Crystal; Symmetry; Case; Functional; Result; measured
tetragonal Mg₂GeN₂(001); No. 135; -; DFT-r2SCAN; ionization potential (IP) 4.02 eV; -
inverse spinel Zn₂SnO₄; No. 74; aluminum interstitial; the study of a defect (r2SCAN, against HSE06's band edges); "E_form (mid-gap Fermi level, growth conditions favoring the defect) -0.34 eV; ΔEf of the interstitial (EF at mid-gap, μ of the pure element) -4.64 eV"; -
monoclinic NbS₂Br₂; No. 12; -; r2SCAN+rVV10; calculated band-gap energy 1.61 eV; -
Heusler Fe₂TiGa; -; neutral vacancy on the iron sublattice; DFT-r2SCAN; change in total cell magnetization due to one vacancy -2.49 μ_B; -
wolframite-type MgWO4; P2/c; -; r2SCAN0; E_form -2.61 eV per atom; formation enthalpy = -1515.9 kJ/mol (298.15 K, emf)
tetragonal Hf₂Nb₂Rh; No. 139; -; DFT-r2SCAN; E_form -0.40 eV per atom; -
HgCd5O6; C2/m; -; DFT-r2SCAN; "G 37 GPa; Young's modulus 103 GPa"; -
tetragonal TlBrF; No. 127; -; HSE06+D3; volume per atom 26.7 Å³/atom; -
MgHgTe2; R3m; (11-20) surface; r2SCAN+rVV10; ionization potential (IP) 5.51 eV; -
monoclinic NiCu₄₇Sn₁₆; No. 8; -; DFT-r2SCAN; "calculated density 9.16 g/cc; signed distance to the hull of all other phases (positive above) 32 meV/atom; cohesive energy of the solid 3.72 eV per atom; DOS at EF 0.27 per eV per atom"; -
rhombohedral La₁₅Cu₁₆ScO₄₈; No. 146; -; r2SCAN+U; volume per atom 11.5 Å³/atom; -
orthorhombic CaRh₂B₂; No. 70; neutral vacancy on the calcium sublattice; r2SCAN with the RPA's correction; formation energy of a neutral Ca vacancy including the random phase approximation correction 3.61 eV; -
monoclinic MgCd₂Te₃; No. 9; -; r2SCAN+rVV10; E_form -0.69 eV per atom; -
Cs3GaSe3; P21/c; -; DFT-r2SCAN; volume per atom 38.8 Å³/atom; -
DyNbO4; I41/a; -; DFT-r2SCAN; "calculated density 7.18 g/cc; signed distance to the hull of all other phases (positive above) -115 meV/atom"; -
monoclinic Cu₂MgIn₂S₅; No. 8; neutral vacancy on the sulfur sublattice; DFT-r2SCAN; change in total cell magnetization due to one vacancy 0.00 μ_B; -